First-principles data

Crystal & Symmetry & Case & Functional & Remark & Work function [eV] & expt. \\
\hline
karelianite (V2O3) & - & (10-11) surface plane, slab thickness = 4.0 Å & DFT-r2SCAN & - & 4.15 & V2O3 (R-3c): work function 4.9 eV (average for clean surface) \\
tetragonal Sc4RhGa3(110) & #123 & slab thickness = 7.0 Å & DFT-PBEsol & - & 3.96 & - \\
orthorhombic Nb2CN(110) & #36 & slab thickness = 4.1 Å & HSE12s & - & 2.65 & - \\
cubic LaScGa2(110) & #225 & slab thickness = 10.0 Å & HISS & - & 3.35 & - \\
tetragonal MnFe3Ni(110) & #107 & slab thickness = 5.9 Å & DFT-PBEsol & doubtful & 4.90 & - \\
orthorhombic La3Ni3Ge2(001) & #63 & slab thickness = 7.9 Å & DFT-HSE06 & - & 3.24 & - \\
La2RuIr3 & P63/mmc & (10-10) surface, 14.1 Å film & BLYP & - & 1.72 & - \\
MgIr2Sn2 & - & thin film exposing the (10-10) face, thickness t ≈ 12 Å (ordered-cell indices), Pt substitution at the outermost Ir sites & DFT-r2SCAN & - & 4.68 & - \\
tetragonal CoPt(101) & #129 & slab thickness = 10.0 Å & HSE12s & - & 4.61 & - \\
CoCu3Al4 & P4/mmm & (110) surface, 8.2 Å film & DFT-r2SCAN & - & 4.70 & - \\
WInO4 & Cmmm & (010) surface, 7.0 Å film & DFT-HSE06 & - & 4.51 & - \\
hexagonal Y2Ni2Te(11-20) & #187 & slab thickness = 4.0 Å & r²SCAN+rVV10 & - & 3.87 & - \\
orthorhombic Ni2AgSn(100) & #40 & slab thickness = 4.4 Å & DFT-PBEsol & - & 4.60 & - \\
CuCoS2 & - & (11-20) film, about 12 Å thick (on the ordered crystal's own axes), with Cd for the outermost Co & DFT (LDA) & - & 4.97 & - \\
Ti4NbGa3 & I4/mcm & (101) surface, 9.0 Å film & DFT-PBEsol & - & 3.97 & - \\
Ti3Sn & - & thin film exposing the (110) face, about 10 Å thick, with silicon in place of the outermost tin & DFT (LDA) & doubtful & 4.62 & - \\
MgPt2Al & I4/mmm & (100) surface, 6.1 Å film & HSE03+SOC & - & 4.38 & - \\
tetragonal TaNb8(100) & #139 & slab thickness = 19.6 Å & DFT-PBEsol & - & 3.70 & - \\
orthorhombic BaMgAl2Si(010) & #44 & slab thickness = 9.2 Å & optB88-vdW & - & 3.60 & - \\
ScZrBi & - & (001) film, about 8 Å thick (on the ordered crystal's own axes), with Hf for the outermost Sc & DFT (LDA) & - & 3.80 & - \\
tetragonal BaRuPF(101) & #129 & slab thickness = 11.2 Å & DFT-PBEsol & - & 3.71 & - \\
L21 Rh2NiSn(110) & - & slab thickness = 4.3 Å & HSE12 & doubtful & 4.57 & - \\
HfTiNbSn & - & thin film exposing the (110) face, slab thickness of about 12 Å & DFT-PBEsol & - & 4.47 & - \\
orthorhombic W3Mo2Ni(110) & #38 & slab thickness = 7.8 Å & r²SCAN+rVV10 & - & 4.35 & - \\